First-principles data

| Formula | Symmetry | Method | Formation energy [eV/atom] |
|---|---|---|---|
| B5P2AsSb2 | R3m | PBEsol | 0.10 |